Formula & Space group & System & Functional & Result \\
\hline
hexagonal MnI3 (manganese triiodide) & P6_3/mcm & spins 90° spiral & rev-vdW-DF2 & ⟨dNN⟩ 2.760 Å \\
monoclinic HfZrSeO5 & Pm & -1.5% uniaxial strain along [010], other dimensions held & HSE06+D3 & ⟨dNN⟩ 1.906 Å; distance from hafnium to the closest atom in its first coordination shell 2.126 Å; maximum distance from Hf to its first-shell neighbors 2.192 Å \\
La3Pt2CuIn3 & P-62m & +1.5% shear strain between [0001] and [1-100] & r2SCAN & ⟨dNN⟩ 2.922 Å; distance from indium to the closest atom in its first coordination shell 2.750 Å; maximum distance from In to its first-shell neighbors 3.515 Å \\
Ni2AuAgPb4 & P2/m & on the lattice of Ni2AuAgSn4 & r2SCAN & ⟨dNN⟩ 2.648 Å; average distance from the Pb site to its 6 nearest neighbors 2.731 Å \\